| Formula | Symmetry | Case | Method | Result |
|---|---|---|---|---|
| Ca₅Ge₃ | I4/mcm | start: r²SCAN | G0W0@r2SCAN | G0W0 quasiparticle lifetime of electrons 2 eV above the Fermi level 7.4 fs; hot-electron inelastic mean free path at 2 eV calculated with G0W0 1.4 nm; τh at 2 eV (G₀W₀) 2.5 fs; inelastic mean free path (IMFP) of 2 eV holes from G₀W₀ 0.8 nm; hot-electron inelastic mean free path at 5 eV calculated with G0W0 0.3 nm |
| Ni₆FeMn₃ | Cm | start: r²SCAN | G0W0@r2SCAN | G0W0 quasiparticle lifetime of electrons 2 eV above the Fermi level 5.4 fs; hot-electron inelastic mean free path at 2 eV calculated with G0W0 1.8 nm; τh at 2 eV (G₀W₀) 4.0 fs; inelastic mean free path (IMFP) of 2 eV holes from G₀W₀ 0.4 nm; hot-electron inelastic mean free path at 5 eV calculated with G0W0 0.9 nm; single-shot GW IMFP of majority-spin electrons divided by that of minority-spin electrons at 2 eV 23.1 |
| SnSb₄As₃ | R3m | start: r²SCAN | G0W0@r2SCAN | G0W0 quasiparticle lifetime of electrons 2 eV above the Fermi level 15.1 fs; hot-electron inelastic mean free path at 2 eV calculated with G0W0 11.7 nm; τh at 2 eV (G₀W₀) 10.2 fs; inelastic mean free path (IMFP) of 2 eV holes from G₀W₀ 5.9 nm; hot-electron inelastic mean free path at 5 eV calculated with G0W0 1.8 nm |
| AgMg₃ | Pm3̄m | start: r²SCAN | G0W0@r2SCAN | G0W0 quasiparticle lifetime of electrons 2 eV above the Fermi level 8.1 fs; hot-electron inelastic mean free path at 2 eV calculated with G0W0 9.5 nm; τh at 2 eV (G₀W₀) 8.1 fs; inelastic mean free path (IMFP) of 2 eV holes from G₀W₀ 9.0 nm; hot-electron inelastic mean free path at 5 eV calculated with G0W0 2.3 nm |